Task: estimate the DFT-r2SCAN result for ZrMn2Ge2 (I4/mmm).
Answer: computed electronic band gap 0.00 eV